With LDA, we obtain for Ta$_{3}$Te (Pm-3n) a lowest zone-centre optic mode frequency (negative when imaginary) of 90.18 1/cm. With r2SCAN, we obtain for In$_{3}$MgO (Pm-3m) (in the MgY$_{3}$O lattice) a lowest zone-centre optic mode frequency (negative when imaginary) of -138.7 1/cm. Calculations on B$_{4}$Nb$_{3}$ (Immm) (+4.5% shear, axes [010] and [001]) with r2SCAN yield a lowest zone-centre optic mode frequency (negative when imaginary) of 197.0 1/cm. With MACE-MPA-0 (machine-learned potential), we obtain for In2Se (P-3m1) (-1.5% biaxial strain in the (11-20) plane) a lowest zone-centre optic mode frequency (negative when imaginary) of 64.69 1/cm.